Calculated properties

We ran rev-vdW-DF2 on CCHC(C)CHCHCC on Ru(0001) and found that its nearest surface Ru distance from adsorbate C is 1.97 angstrom and its largest C-C bond length inside the adsorbate is 1.48 angstrom.